r2SCAN+rVV10 gives MoSi2-type FeAl2 (I4/mmm) (remark: doubtful: it includes the strain energy of another functional's geometry) a formation energy of -0.3 eV per atom. In the lab, FeAl2 (P-1) shows a formation enthalpy of -81.59 kJ/mol (298 K).
GFN1-xTB (tight binding) predicts that Pb4 Se3 Te1 (Pm-3m) has a shear modulus (Hill average) of 49.20 GPa, a Young's modulus (Hill average) of 126.3 GPa, an energy of mixing from PbSe and PbTe in the Fm-3m structure of 33.24 meV/atom, a Poisson's ratio (Hill average) of 0.284, a longitudinal speed of sound in a polycrystal of 4.232 km/s and a transverse speed of sound in a polycrystal of 2.324 km/s.
r2SCAN+rVV10 predicts that an ultrathin sheet of Se6 Ta1 Ti2 (C2/m) (2-layer) has a density of states within about 0.2 eV of the Fermi level of 0.415 states/eV per atom.
GGA-PBEsol gives H4 Li4 O10 S1 Se1 (P1) an electron effective mass of 1.11 electron masses.
PET-OMAD-S (machine-learned potential) gives the Rh2 Sn1 (100) surface (Pnma) (11.0 Å thick film) a surface energy of 1.7 J/m².
DFT-LDA gives Ba2 Mo1 O8 Ru1 Sr2 (Amm2) a formation energy of -2.7 eV per atom.
PET-OMat-S (machine-learned potential) predicts that SrSnS2 (P21/c) has a formation energy of -1.3 eV per atom.
revPBE+D3(BJ) gives the (100) surface of Cu2ZnPbS4 (I-4) (5.5 Å film) an electron affinity of 4.3 eV.
GGA-PBEsol gives the neutral point defect V_Li (next to 4 Ag and 4 Li) in Ag1 Al1 Li2 (F-43m) (32-atom supercell, elemental reference states) a formation energy of 1.4 eV.
DFT-LDA gives Cd4 Sb1 Se5 Te2 Zn4 (P1) (closely spaced impurity pair) (remark: doubtful: it includes the strain energy of another functional's geometry) an interaction energy of the pair (negative for attraction) of -0.933 eV.
DFT-LDA predicts that Co1 Si1 V1 (F-43m) has an electron effective mass of 0.34 electron masses.
r²SCAN predicts that the neutral point defect V_P (3-fold site) in Al1 B3 N2 P2 (Cm) (32-atom supercell, elemental reference states) (remark: doubtful: it includes the strain energy of another functional's geometry) has a formation energy of 2.0 eV.
GGA-PBEsol predicts that the point defect Sb_Ge in Ge1 Pd1 Pt1 Si1 (P21/m) (1 in every 8 substituted) has a density of states within about 0.4 eV of the Fermi level of 0.288 states/eV per atom.
MACE-MPA-0 (machine-learned potential) gives Al1 Ga1 In1 O6 Sc1 (R3) a bulk modulus of 183 GPa.
HSE03 gives Al3 As1 B2 Ga1 P5 (Cm) a calculated band gap of 1.3 eV.
GGA-PBEsol predicts that wurtzite ZnS (P63mc) has a calculated smallest direct gap of 1.936 eV. In the lab, it shows a band gap of 3.91 eV (2H, 2 K, gap at Gamma).